Calculated properties

the aqueous oxidation of the Ge-Si bond of Ge(SiH3)(OH)F-SiH3 (a cluster model of SiGe) by H2O2 (3 further explicit waters, etchant at 1 mol/L, multistep oxidation) was studied in ωB97M-V/C-PCM//B3LYP-D4 (remark: this method missed its lab check; rough, as its top isn't a saddle; ωB97M-V's barriers for Ge and SiGe are far above those from measured etch rates), where its Gibbs free energy barrier at 25 °C (largest rise from the reactants or any preceding minimum) equals 81.5 kJ/mol and its log10 of the Eyring rate constant per bond (s⁻¹) at 25 °C and 1 M etchant equals -1.5.
the Hf–O bond-breaking reaction of the HfO₂ model cluster Hf(OH)₃-OHf(OH)₃ with HO₂⁻ (O–O bond retained) in water (3 further explicit waters, etchant at 1 mol/L, a path on which the metal first binds the new group) was studied in ωB97M-V/SMD//B3LYP-D4 (remark: this method missed its lab check; the metal has fewer neighbors than in many solids, so may react far more easily than its film; the metal may hold too few waters; ωB97M-V's barriers on metals are below measured ones; forms with a further bridge, which can be much lower, were left out), where its Gibbs free energy barrier at 25 °C (largest rise from the reactants or any preceding minimum) equals 47.3 kJ/mol and its log10 of the Eyring rate constant per bond (s⁻¹) at 25 °C and 1 M etchant equals 4.5.
aqueous Ga-As scission with HF as the etching species (Ga(OH)₂(H₂O)-AsH₂ cluster for GaAs) (1 further explicit water, etchant at 1 mol/L, a path on which the metal first binds the new group) was studied in ωB97M-V/C-PCM//B3LYP-D4 (remark: this method missed its lab check; the metal has fewer neighbors than in many solids, so may react far more easily than its film; the metal may hold too few waters; ωB97M-V's barriers on metals are below measured ones), where its Gibbs free energy barrier at 25 °C (largest rise from the reactants or any preceding minimum) equals 89.0 kJ/mol and its log10 of the Eyring rate constant per bond (s⁻¹) at 25 °C and 1 M etchant equals -2.8.
Within r2SCAN-D4/SMD//B3LYP-D4, Si–Si bond oxidation by H₂O₂ in the presence of HCl in water (SiH(OH)₂-SiH₃ cluster model of Si) (3 further explicit waters, etchant at 1 mol/L, its parts already together, multistep oxidation) (remark: this method missed its lab check) is found to have a Gibbs free energy barrier at 25 °C (largest rise from the reactants or any preceding minimum) of 46.8 kJ/mol and a log10 of the pseudo-first-order Eyring rate constant per bond in s⁻¹ at 25 °C and 1 mol/L preassociated etchant of 4.6.
aqueous Mo-O scission with HF as the etching species (MoO₂(OH)-OMoO₂OH cluster for MoO₃) (6 further explicit waters, etchant at 1 mol/L, a path on which the metal first binds the new group) was studied in LC-ωPBE-D3(BJ)/SMD//B3LYP-D4 (remark: this method missed its lab check; the metal has fewer neighbors than in many solids, so may react far more easily than its film; the metal may hold too few waters; ωB97M-V's barriers on metals are below measured ones; forms with a further bridge, which can be much lower, were left out), where its Gibbs free energy barrier at 25 °C (largest rise from the reactants or any preceding minimum) equals 48.9 kJ/mol and its log10 of the Eyring rate constant per bond (s⁻¹) at 25 °C and 1 M etchant equals 4.2.
aqueous OH⁻ etching of the Si–Si bond in SiF₃-SiH₂PH₂, a cluster model of P-doped Si (3 further explicit waters, etchant at 1 mol/L, an alternative to the lowest path found, associative path) was studied in r2SCAN-D4/SMD//B3LYP-D4 (remark: this method missed its lab check; rough, as a constrained structure stands in for a saddle), where its Gibbs free energy barrier at 25 °C (largest rise from the reactants or any preceding minimum) equals 64.9 kJ/mol.
the aqueous oxidation of the Si-P bond of Si(OH)3-PH2 (a cluster model of phosphorus-doped silicon) by H2O2 (3 further explicit waters, etchant at 1 mol/L, an alternative to the lowest path found, multistep oxidation) was studied in ωB97M-V/SMD//B3LYP-D4 (remark: this method missed its lab check; probably too high, as this functional overestimates saddles with a long O-O bond), where its Gibbs free energy barrier at 25 °C (largest rise from the reactants or any preceding minimum) equals 120.5 kJ/mol.
Si(OSiH₃)₂F-OSiH₃ + NH₂OH(aq) (Si–O cleavage, attack via the etchant's O, SiO₂ cluster model) (3 further explicit waters, etchant at 1 mol/L, associative path) was studied in ωB97M-V/SMD//B3LYP-D4 (remark: this method missed its lab check), where its Gibbs free energy barrier at 25 °C (largest rise from the reactants or any preceding minimum) equals 72.7 kJ/mol, its log10 of the Eyring rate constant per bond (s⁻¹) at 25 °C and 1 M etchant equals 0.1 and its log10 k_Eyring (second order, per bond, k in L mol⁻¹ s⁻¹, dilute limit, 25 °C) equals 0.1.
the aqueous Ge(OH)-OGeOH + HF + H₃O⁺ reaction (Ge–O cleavage, GeO cluster model) (3 further explicit waters, etchant at 1 mol/L, its parts already together, associative path) was studied in ωB97M-V/SMD//B3LYP-D4 (remark: this method missed its lab check), where its Gibbs free energy barrier at 25 °C (largest rise from the reactants or any preceding minimum) equals 22.0 kJ/mol and its log10 of the pseudo-first-order Eyring rate constant per bond in s⁻¹ at 25 °C and 1 mol/L preassociated etchant equals 8.9.
Ta–O bond cleavage in TaO(OH)₂-OTaO(OH)₂ (a cluster model of Ta₂O₅) by HF₂⁻ in aqueous solution (2 further explicit waters, etchant at 1 mol/L, an alternative to the lowest path found, a path on which the metal first binds the new group) was studied in ωB97M-V/SMD//B3LYP-D4 (remark: this method missed its lab check; the vibrations don't confirm a saddle; the metal has fewer neighbors than in many solids, so may react far more easily than its film; the metal may hold too few waters; ωB97M-V's barriers on metals are below measured ones; forms with a further bridge, which can be much lower, were left out), where its Gibbs free energy barrier at 25 °C (largest rise from the reactants or any preceding minimum) equals 72.0 kJ/mol.
the aqueous cleavage of the In-N bond of In(OH)2(H2O)-NHIn(OH)2(H2O) (a cluster model of InN) by OH⁻ (3 further explicit waters, etchant at 1 mol/L, hydrolysis) was studied in ωB97M-V/C-PCM//B3LYP-D4 (remark: this method missed its lab check; the metal has fewer neighbors than in many solids, so may react far more easily than its film; the metal may hold too few waters; ωB97M-V's barriers on metals are below measured ones; forms with a further bridge, which can be much lower, were left out), where its Gibbs free energy barrier at 25 °C (largest rise from the reactants or any preceding minimum) equals 57.8 kJ/mol and its log10 of the Eyring rate constant per bond (s⁻¹) at 25 °C and 1 M etchant equals 2.7.
Si-Ge bond breaking by acid hydrolysis (H₃O⁺, aqueous) in the SiH₂(OH)-GeH₃ cluster model of SiGe (3 further explicit waters, etchant at 1 mol/L, direct path with no adduct) was studied in LC-ωPBE-D3(BJ)/SMD//B3LYP-D4 (remark: this method missed its lab check; probably too high, as the hydronium must stay beside the bond; ωB97M-V's barriers for Ge and SiGe are far above those from measured etch rates), where its Gibbs free energy barrier at 25 °C (largest rise from the reactants or any preceding minimum) equals 149.2 kJ/mol and its log10 of the Eyring rate constant per bond (s⁻¹) at 25 °C and 1 M etchant equals -13.3.
the oxidation of the silicon model compound SiH(SiH₃)₂–H at the Si–H bond with HO₂⁻ in water (no further explicit waters, etchant at 1 mol/L, multistep oxidation) was studied in ωB97M-V/C-PCM//B3LYP-D4 (remark: this method missed its lab check; probably too high, as this functional overestimates saddles with a long O-O bond; with so few waters the barrier may be far off), where its Gibbs free energy barrier at 25 °C (largest rise from the reactants or any preceding minimum) equals 65.2 kJ/mol and its log10 of the Eyring rate constant per bond (s⁻¹) at 25 °C and 1 M etchant equals 1.4.
the aqueous cleavage of the Si-Ge bond of SiH(GeH3)(OH)-GeH3 (a cluster model of SiGe) by F⁻ with NH4⁺ (3 further explicit waters, etchant at 1 mol/L, its parts already together, associative path) was studied in ωB97M-V/C-PCM//B3LYP-D4 (remark: this method missed its lab check; ωB97M-V's barriers for Ge and SiGe are far above those from measured etch rates), where its Gibbs free energy barrier at 25 °C (largest rise from the reactants or any preceding minimum) equals 43.8 kJ/mol and its log10 of the pseudo-first-order Eyring rate constant per bond in s⁻¹ at 25 °C and 1 mol/L preassociated etchant equals 5.1.
Within r2SCAN-D4/SMD//B3LYP-D4, aqueous-phase Si–N bond cleavage by H2O in the silicon nitride model cluster SiF₃-N(SiH₃)₂ (1 further explicit water, in pure water, associative path) (remark: this method missed its lab check; ωB97M-V's Si-N barriers are far below those from measured etch rates) is found to have a Gibbs free energy barrier at 25 °C (largest rise from the reactants or any preceding minimum) of 52.0 kJ/mol and a log10 of the Eyring rate constant per bond (s⁻¹) in pure water at 25 °C of 3.7.
Within r2SCAN-D4/SMD//B3LYP-D4, the wet-etch scission of the Si-O bond in the silicon oxynitride cluster Si(NH₂)₃-OSiH₃ by HF plus HCl (3 further explicit waters, etchant at 1 mol/L, its parts already together, associative path) (remark: this method missed its lab check; probably overstates the barrier, as another protonated group would leave first) is found to have a free energy of activation ΔG_act (25 °C, max. rise from reactants or any prior minimum, even off-path) of 98.9 kJ/mol and a log10 of the pseudo-first-order Eyring rate constant per bond in s⁻¹ at 25 °C and 1 mol/L preassociated etchant of -4.5.
HF- and H₃O⁺-induced rupture of the Si-O linkage in the Si(CF₃)(OH)₂-OSiH₃ cluster (a model of a low-k film or a silane monolayer) in aqueous solution (3 further explicit waters, etchant at 1 mol/L, its parts already together, associative path) was studied in r2SCAN-D4/SMD//B3LYP-D4 (remark: this method missed its lab check), where its Gibbs free energy barrier at 25 °C (largest rise from the reactants or any preceding minimum) equals 37.6 kJ/mol and its log10 of the pseudo-first-order Eyring rate constant per bond in s⁻¹ at 25 °C and 1 mol/L preassociated etchant equals 6.2.
the aqueous oxidation of the Si-Si bond of Si(SiH3)(OH)2-SiH3 (a cluster model of silicon) by H2O2 (no further explicit waters, etchant at 1 mol/L, one-step oxidation) was studied in ωB97M-V/SMD//B3LYP-D4 (remark: this method missed its lab check; probably too high, as this functional overestimates saddles with a long O-O bond), where its Gibbs free energy barrier at 25 °C (largest rise from the reactants or any preceding minimum) equals 135.0 kJ/mol, its log10 of the Eyring rate constant per bond (s⁻¹) at 25 °C and 1 M etchant equals -10.9 and its log10 k_Eyring (second order, per bond, k in L mol⁻¹ s⁻¹, dilute limit, 25 °C) equals -10.9.
Within ωB97M-V/C-PCM//B3LYP-D4, Si-N bond breaking by H2O, with assistance from H₃PO₄, in the water-solvated SiF₃-N(CH₃)SiH₃ cluster model of SiCN (3 further explicit waters, etchant at 1 mol/L, associative path) (remark: this method missed its lab check; ωB97M-V's Si-N barriers are far below those from measured etch rates) is found to have a Gibbs free energy barrier at 25 °C (largest rise from the reactants or any preceding minimum) of 49.1 kJ/mol and a log10 of the Eyring rate constant per bond (s⁻¹) at 25 °C and 1 M etchant of 4.2.
Within ωB97M-V/SMD//B3LYP-D4, Si(GeH₃)(OH)₂–GeH₃ + H2O (aqueous Si–Ge cleavage, SiGe cluster model) (1 further explicit water, in pure water, direct path with no adduct) (remark: this method missed its lab check; ωB97M-V's barriers for Ge and SiGe are far above those from measured etch rates) is found to have a Gibbs free energy barrier at 25 °C (largest rise from the reactants or any preceding minimum) of 87.5 kJ/mol and a log10 of the Eyring rate constant per bond (s⁻¹) in pure water at 25 °C of -2.5.
Within PBE0-D3(BJ)/SMD//B3LYP-D4, cleavage of the Si–O bond of a Si(OH)₂-O unit in the ring cluster Si(OH)₂O(SiH₂O)₄ (modelling SiO₂) by H₃PO₄ in the presence of H₃O⁺ in aqueous solution (3 further explicit waters, etchant at 1 mol/L, its parts already together, associative path) (remark: this method missed its lab check) is found to have a Gibbs free energy barrier at 25 °C (largest rise from the reactants or any preceding minimum) of 65.5 kJ/mol and a log10 of the pseudo-first-order Eyring rate constant per bond in s⁻¹ at 25 °C and 1 mol/L preassociated etchant of 1.3.
Within PBE0-D3(BJ)/SMD//B3LYP-D4, the aqueous cleavage of the Ge-Si bond of Ge(SiH3)2F-SiH3 (a cluster model of SiGe) by OH⁻ (3 further explicit waters, etchant at 1 mol/L, associative path) (remark: this method missed its lab check; ωB97M-V's barriers for Ge and SiGe are far above those from measured etch rates) is found to have a Gibbs free energy barrier at 25 °C (largest rise from the reactants or any preceding minimum) of 105.8 kJ/mol and a log10 of the Eyring rate constant per bond (s⁻¹) at 25 °C and 1 M etchant of -5.7.
Within r2SCAN-D4/SMD//B3LYP-D4, the tin-oxo resist model compound Sn(CH₃)(OH)₂-OSn(OH)₂CH₃ undergoing Sn–O cleavage by HBr in aqueous medium (3 further explicit waters, etchant at 1 mol/L, its parts already together, a path on which the metal first binds the new group) (remark: this method missed its lab check; the metal has fewer neighbors than in many solids, so may react far more easily than its film; the metal may hold too few waters; ωB97M-V's barriers on metals are below measured ones; forms with a further bridge, which can be much lower, were left out) is found to have a Gibbs free energy barrier at 25 °C (largest rise from the reactants or any preceding minimum) of 21.2 kJ/mol and a log10 of the pseudo-first-order Eyring rate constant per bond in s⁻¹ at 25 °C and 1 mol/L preassociated etchant of 9.1.
Within ωB97M-V/SMD//B3LYP-D4, the aqueous cleavage of the Sc-N bond of ScF2(H2O)-NHSc(OH)2(H2O) (a cluster model of ScN) by HF with H3O⁺ (3 further explicit waters, etchant at 1 mol/L, its parts already together, a path on which the metal first binds the new group) (remark: this method missed its lab check; the metal has fewer neighbors than in many solids, so may react far more easily than its film; the metal may hold too few waters; ωB97M-V's barriers on metals are below measured ones; forms with a further bridge, which can be much lower, were left out) is found to have a Gibbs free energy barrier at 25 °C (largest rise from the reactants or any preceding minimum) of 59.0 kJ/mol and a log10 of the pseudo-first-order Eyring rate constant per bond in s⁻¹ at 25 °C and 1 mol/L preassociated etchant of 2.5.
Within PBE0-D3(BJ)/SMD//B3LYP-D4, the SiF₃-NHSiH₃ + H₂SO₄ reaction in water (Si–N bond breaking, silicon nitride cluster model) (3 further explicit waters, etchant at 1 mol/L, its parts already together, associative path) (remark: this method missed its lab check; counts from a minimum that may not be reached; rough, as its top isn't a saddle; ωB97M-V's Si-N barriers are far below those from measured etch rates) is found to have a free energy of activation ΔG_act (25 °C, max. rise from reactants or any prior minimum, even off-path) of 49.9 kJ/mol and a log10 of the pseudo-first-order Eyring rate constant per bond in s⁻¹ at 25 °C and 1 mol/L preassociated etchant of 4.1.
scission of the Si-O bond of Si(CH₂Cl)(CH₃)₂-OSiH₃ by water in aqueous medium, with Si(CH₂Cl)(CH₃)₂-OSiH₃ a cluster model of a silylated oxide or low-k film (3 further explicit waters, in pure water, an alternative to the lowest path found, associative path) was studied in r2SCAN-D4/SMD//B3LYP-D4 (remark: this method missed its lab check), where its Gibbs free energy barrier at 25 °C (largest rise from the reactants or any preceding minimum) equals 122.8 kJ/mol.
Within ωB97M-V/SMD//B3LYP-D4, peroxyacetic acid/HF oxidation of the Si-Si bond in the silicon cluster model Si(SiH₃)₃-SiH₃, in water (3 further explicit waters, etchant at 1 mol/L, its parts already together, an alternative to the lowest path found, one-step oxidation) (remark: this method missed its lab check; a structure keeps a stray imaginary mode) is found to have a Gibbs free energy barrier at 25 °C (largest rise from the reactants or any preceding minimum) of 116.8 kJ/mol.
Within ωB97M-V/SMD//B3LYP-D4, the Si-Si bond-breaking attack of OH⁻(aq) on the Si(SiH₃)₂(OH)-SiH₃ cluster model of silicon (6 further explicit waters, etchant at 1 mol/L, associative path) (remark: this method missed its lab check) is found to have a Gibbs free energy barrier at 25 °C (largest rise from the reactants or any preceding minimum) of 45.5 kJ/mol, a log10 of the Eyring rate constant per bond (s⁻¹) at 25 °C and 1 M etchant of 4.8 and a log10 k_Eyring (second order, per bond, k in L mol⁻¹ s⁻¹, dilute limit, 25 °C) of 8.2.
Within ωB97M-V/SMD//B3LYP-D4, Si-O bond breaking by acid hydrolysis (H₃O⁺, aqueous) in the SiF₃-OSiH₃ cluster model of SiO₂ (2 further explicit waters, etchant at 1 mol/L, associative path) (remark: this method missed its lab check; probably too high, as the hydronium must stay beside the bond) is found to have a Gibbs free energy barrier at 25 °C (largest rise from the reactants or any preceding minimum) of 68.2 kJ/mol, a log10 of the Eyring rate constant per bond (s⁻¹) at 25 °C and 1 M etchant of 0.9 and a log10 k_Eyring (second order, per bond, k in L mol⁻¹ s⁻¹, dilute limit, 25 °C) of 0.9.
Within PBE0-D3(BJ)/SMD//B3LYP-D4, ClO⁻ oxidation of the silicon–hydrogen bond of SiH₃-H in aqueous medium (3 further explicit waters, etchant at 1 mol/L, an alternative to the lowest path found, one-step oxidation) (remark: this method missed its lab check; only the oxidant's O transfer was searched, and its Cl transfer may be much faster) is found to have a Gibbs free energy barrier at 25 °C (largest rise from the reactants or any preceding minimum) of 78.8 kJ/mol.
the reaction of aqueous NH₂O⁻ with Si(OSiH₃)(SiH₃)₂-H (a cluster model of the native oxide on silicon) that breaks the Si-H bond (3 further explicit waters, etchant at 1 mol/L, an alternative to the lowest path found, associative path) was studied in ωB97M-V/SMD//B3LYP-D4 (remark: this method missed its lab check), where its Gibbs free energy barrier at 25 °C (largest rise from the reactants or any preceding minimum) equals 73.1 kJ/mol.
Within r2SCAN-D4/SMD//B3LYP-D4, the aqueous cleavage of the Si-Si bond of SiH2(NH2)-SiH3 (a cluster model of silicon-rich nitride) by water (3 further explicit waters, in pure water, an alternative to the lowest path found, associative path) (remark: this method missed its lab check) is found to have a Gibbs free energy barrier at 25 °C (largest rise from the reactants or any preceding minimum) of 73.2 kJ/mol.